Computed values

We ran r2SCAN+rVV10 on Ba5Se4S [Immm] (at 300 K) and found that its lattice thermal conductivity (a) is 6.2 W/(m K), its lattice thermal conductivity (b) is 6.0 W/(m K) and its lattice thermal conductivity (c) is 4.7 W/(m K).
We ran DFT (r2SCAN) on GdCuO2 [P6_3/mmc] and found that its mean phonon frequency (Gd) is 128 cm-1, its mean phonon frequency (Cu) is 161 cm-1 and its mean phonon frequency (O) is 423 cm-1.
When SrAl2(P2O7)2 [P-1] (at 600 K) is calculated with DFT (r2SCAN), the lattice thermal conductivity within one 100 nm grain (a) is 2.8 W/(m K), the lattice thermal conductivity within one 100 nm grain (b) is 2.5 W/(m K) and the lattice thermal conductivity within one 100 nm grain (c) is 1.8 W/(m K).
When K3SbS4 [Cmc21] (at 300 K) is calculated with r2SCAN+rVV10, the lattice thermal conductivity (a) is 0.38 W/(m K), the lattice thermal conductivity (b) is 0.43 W/(m K) and the lattice thermal conductivity (c) is 0.47 W/(m K).
We ran hybrid DFT (HSE06) on cubic lead titanate [Pm-3m] and found that its electronic permittivity is 6.83, its refractive index is 2.61, its birefringence is 0.000, its reflectance below the gap is 0.199 and its electronic polarisability is 9.61 Å³ per formula unit. Experiment gives PbTiO3 (P4mm) an electronic permittivity of 6.25 and a refractive index of 2.6977 (at 589 nm).
We ran r2SCAN + SOC on p-type conduction in Cu2CdO4 [I4_1/a] (remark: The undoped crystal's own electrons and holes change the coefficient by 10 μV/K or more up to 10¹⁹ per cm³ at 600 K and up to 10²⁰ at 900 K, and the second set's often at heavier doping and lower temperature too. Those values, of which some even have their sign reversed, hang on the gap, and on giving electrons and holes the same relaxation time. r2SCAN usually makes a gap too narrow. HSE06 gives these bands a gap of 1.76 eV) and found that its highest power factor over relaxation time (300 K) is 7.5 ×10¹⁰ W/(m K² s), its highest power factor over relaxation time (600 K) is 14 ×10¹⁰ W/(m K² s) and its highest power factor over relaxation time (900 K) is 18 ×10¹⁰ W/(m K² s).
We ran DFT (r2SCAN) on Ta9VO25 [I-4] and found that its mean phonon frequency (Ta) is 187 cm-1, its mean phonon frequency (V) is 420 cm-1 and its mean phonon frequency (O) is 443 cm-1.
We ran DFT (r2SCAN) on SmCrS3 [Pnma] (T = 300 K) and found that its lattice thermal conductivity within one 100 nm grain (a) is 1.8 W/(m K), its lattice thermal conductivity within one 100 nm grain (b) is 5.2 W/(m K) and its lattice thermal conductivity within one 100 nm grain (c) is 2.2 W/(m K).
We ran DFT (r2SCAN) on MgP2 [Pna2_1] and found that its vibrational free energy (50 K) is 50 meV/atom, its vibrational free energy (100 K) is 48 meV/atom, its vibrational free energy (200 K) is 37 meV/atom, its vibrational free energy (298 K) is 16 meV/atom, its vibrational free energy (600 K) is -86 meV/atom and its vibrational free energy (1000 K) is -278 meV/atom.
When Sr2GaWO6 [P21/c] is calculated with r2SCAN+U and HSE06, the static permittivity is 24.7.
When Ba2YS3 [C2/m] is calculated with r2SCAN+rVV10, the mean phonon frequency (Ba) is 95 cm-1, the mean phonon frequency (Y) is 127 cm-1 and the mean phonon frequency (S) is 213 cm-1.
When conduction-band electrons in zinc hexafluorozirconate [Fm-3m] is calculated with r2SCAN + SOC (remark: The electrons are so heavy that they may hop rather than move in bands, which the calculation assumes), the Seebeck coefficient at 600 K (doping 1e+18 per cm³) is -905 μV/K, the Seebeck coefficient at 600 K (doping 1e+19 per cm³) is -706 μV/K, the Seebeck coefficient at 600 K (doping 1e+20 per cm³) is -508 μV/K and the Seebeck coefficient at 600 K (doping 1e+21 per cm³) is -308 μV/K.